## Cs3CuF6 (P-1), at p = 6 GPa
PBEsol results
remark: without LO-TO splitting
top zone-centre optical mode: 518 cm^-1

## FeB-type hafnium monosilicide (Pnma), biaxial ε_∥ = +1.5%, (100) plane
r2SCAN results
remark: without LO-TO splitting
top zone-centre optical mode: 391 cm^-1

## Pt4AgTiCu4 (Pmmm), at p = 5 GPa
PET-OMat-S (machine-learned potential) results
remark: without LO-TO splitting
top zone-centre optical mode: 262 cm^-1

## CaNiLiGa (R3m), fixed SrNiLiGa cell
r2SCAN results
remark: without LO-TO splitting
top zone-centre optical mode: 369 cm^-1

## Mg3ZnO4 (C2/m), at p = 1.5 GPa
PBEsol results
remark: without LO-TO splitting
top zone-centre optical mode: 556 cm^-1

## InAl6P6As (R3m), fixed GaAl6P6As cell
PBEsol results
remark: without LO-TO splitting
top zone-centre optical mode: 487 cm^-1

## Ba2LaTaO6 (C2/m), -3% biaxial strain in the (001) plane, other dimensions held
r2SCAN results
remark: without LO-TO splitting
top zone-centre optical mode: 831 cm^-1

## SrRhZn (Imma)
PBEsol results
remark: without LO-TO splitting
top zone-centre optical mode: 193 cm^-1

## C38-type manganese aluminum germanide, at p = 5 GPa
HSE06 results
remark: doubtful; without LO-TO splitting
top zone-centre optical mode: 352 cm^-1

## K2MnI5Br (I4mm), fixed Rb2MnI5Br cell
r2SCAN results
remark: without LO-TO splitting
top zone-centre optical mode: 239 cm^-1

## tungsten oxytribromide (C2/m), -2% [100] uniaxial strain
rVV10 results
remark: without LO-TO splitting
top zone-centre optical mode: 534 cm^-1

## MgZnK2F6 (Fm-3m)
PBEsol results
remark: without LO-TO splitting
top zone-centre optical mode: 513 cm^-1

## NbCrCo (Imma)
r2SCAN results
remark: without LO-TO splitting
top zone-centre optical mode: 326 cm^-1

## Cd3Zn3S2Te4 (P3m1)
CAM-B3LYP results
remark: without LO-TO splitting
top zone-centre optical mode: 319 cm^-1

## Sn6O (P-31m)
r2SCAN results
remark: without LO-TO splitting
top zone-centre optical mode: 128 cm^-1

## cubic ReO3 (Pm-3m)
LDA results
remark: without LO-TO splitting
top zone-centre optical mode: 743 cm^-1

## HfTiSe2Te2 (P3m1)
rVV10 results
remark: without LO-TO splitting
top zone-centre optical mode: 267 cm^-1

## In5GaP5Sb (Pmm2)
GFN1-xTB (tight binding) results
remark: without LO-TO splitting
top zone-centre optical mode: 354 cm^-1

## Mg6HfO8 (Fm-3m)
HISS results
remark: without LO-TO splitting
top zone-centre optical mode: 731 cm^-1

## Ti2CoAl8 (P4/mmm)
PBEsol results
remark: without LO-TO splitting
top zone-centre optical mode: 392 cm^-1

## ZrHfCN (I-4m2)
MACE-MPA-0 (machine-learned potential) results
remark: without LO-TO splitting
top zone-centre optical mode: 594 cm^-1

## B2PN (P-4m2)
r2SCAN results
remark: without LO-TO splitting
top zone-centre optical mode: 922 cm^-1

## TaRu3Co2 (P-6m2)
SevenNet-0 (machine-learned potential) results
remark: without LO-TO splitting
top zone-centre optical mode: 262 cm^-1

## Fr2K2OI2 (I4/mmm)
PET-MAD-S 1.6 (machine-learned potential) results
remark: without LO-TO splitting
top zone-centre optical mode: 253 cm^-1